First-principles data

* Ca3Mg3In2Ga, (10-10)-oriented film, ~14 Å thick, indexed on the ordered crystal's axes: WC WF 2.53 eV
* MnGa2O4 (C2/m, monoclinic), (110) surface, 11.5 Å thick layer: HSE (remark: not the ground state) calculated band-gap energy 2.28 eV
* Zr2Pt2GaBi (I-42d, tetragonal): r²SCAN hole conductivity effective mass (directional harmonic mean) 0.452 m0
* Cd5Hg2Te7 (Cm, monoclinic), As_Te (site 3 of 7), on 1 of 21 sublattice sites: r²SCAN a-axis length 8.009 Å, cell parameter along the b axis 4.623 Å, c 26.51 Å, average distance from the dopant site to its 4 nearest neighbors 2.594 Å, ΔV_atom/V_atom -1.187 %
* TiNi4P2 (P42/mnm), (001) surface, 7.0 Å film: HSE WF 4.81 eV
* CsYIn2Br6 (R3, rhombohedral): DD-r2SCANH calculated largest gap near EF 4.595 eV, calculated energy gap between occupied and unoccupied states 4.595 eV
* HfNi4Si2 (P42/mnm, tetragonal), neutral V_Ni, 28-atom host supercell: GGA-PBEsol DOS within ~0.4 eV of EF 0.745 states/eV per atom
* Cr8Ru5, (10-11)-oriented film, thickness ~8 Å, Fe replacing the outermost Cr atoms: GGA-PBEsol avg. NN distance rNN 2.356 Å, vertical distance between the top and bottom atoms 7.217 Å, dNN between a substituted site and the rest of the film 2.357 Å
* Ti6GaC (R-3, rhombohedral), (11-20) surface, 11.6 Å thick layer: HISS (remark: doubtful: it includes the strain energy of another functional's geometry) E_surf 2.33 J m⁻²
* Cd2ZnSe3 (Cmc21), (110) surface, 8.2 Å film: GGA-PBEsol valence band maximum below the vacuum level 5.81 eV
* hexagonal MnFeP (P-62m, hexagonal), neutral P_Fe, 27-atom host supercell: HSE DOS within ~0.4 eV of EF 0.295 states/eV per atom, degree of spin polarisation around EF 12.98 %, total magnetization of the cell 43.03 μB, largest atomic spin magnetic moment 3.700 μB
* TiPdZnAl (F-43m), neutral Ti-on-Pd antisite, 32-atom cell: r2SCAN+SOC DOS within ~0.4 eV of EF 0.462 states/eV per atom
* MgCu2SiTeS3 (Pmn21): HSE average nearest-neighbor distance around Te (CN = 4) 2.594 Å
* Li2BiSbTe4 (P2/m), neutral F interstitial, 32-atom cell: r²SCAN largest displacement magnitude among host-lattice atoms 0.433 Å
* Ag2Cu3Al8 (Cmmm, orthorhombic), Zn_Ag, on 1 of 4 sublattice sites: r²SCAN substitution energy E_sub 0.21 eV
* La3Pt2NiSn3, (10-10)-oriented film, about 13 Å thick, orientation given in the ordered crystal's axes, with lutetium in place of the outermost lanthanum: HSE calculated band-gap energy 0.00 eV